Ir5Al4Ge in P4/mmm, -1% uniaxial strain along [110] / DFT (PBEsol) / unit cell dimension a: 2.915 Å / density ρ: 13.96 g/cm³ / mean distance to the closest neighbouring atom: 2.596 Å / minimum distance from Al to its nearest neighbors: 2.578 Å / maximum distance from Al to its first-shell neighbors: 3.301 Å
Ag2ZnPbSe4 in I-42m, at 3 GPa / DFT (r2SCAN) (remark: without LO-TO splitting) / top zone-centre optical mode: 230 cm^-1
WCu in Pmmn / WC / DOS within ~0.2 eV of EF: 0.449 states/eV per atom / mean Fermi velocity ⟨vF⟩: 5.089 10⁵ m/s
In2BiSb3Te2 in P1 / PET-OMat-S (machine-learned potential) / volume: 32 Å^3/atom